The ligand transfer F* + HBr → Br* + HF, which hands Br to a top Si atom (originally bonded to 3 O and 1 F) on low-cristobalite SiO2(101) with 4.9 F per nm² (A = 1.63 nm² per surface cell) was studied in transition-state theory on rev-vdW-DF2//r2SCAN+rVV10 (remark: r2SCAN+rVV10 missed its lab check on barriers), where its log10 of the gas-surface reaction rate per open site in s⁻¹ at 1 Torr and 150 °C, gas phase as the initial state equals -15.8, its log10 of the gas-surface reaction rate per open site in s⁻¹ at 1 Torr and 250 °C, gas phase as the initial state equals -12.3, its log10 of the gas-surface reaction rate per open site in s⁻¹ at 1 Torr and 350 °C, gas phase as the initial state equals -9.9, its log10 of the rate constant (s⁻¹) from the adsorbed state at 150 °C equals -8.6 and its log10 of the rate constant (s⁻¹) from the adsorbed state at 250 °C equals -4.8.
Within transition-state theory on HSE06-D3(BJ)//r2SCAN+rVV10 with a ωB97M-V cluster correction, the etch step (*Ge)(*GeH)2GeH + HBr(g) → (*GeH)2GeHBr + *GeH (HBr breaking the Ge-Ge back bond) on H-Ge(110) surface with each top Ge atom singly terminated (1.36 nm² slab model) (remark: r2SCAN+rVV10 missed its lab check on barriers) is found to have a log10 of the elementary-step rate per free surface site in s⁻¹ from the gas at p = 1 Torr and T = 25 °C of -32.5, a log10 of the elementary-step rate per free surface site in s⁻¹ from the gas at p = 1 Torr and T = 250 °C of -17.1, a log10 of the elementary-step rate per free surface site in s⁻¹ from the gas at p = 1 Torr and T = 600 °C of -8.8 and a log10 of the rate constant in s⁻¹ for reaction from the adsorbed state at 25 °C of -25.1.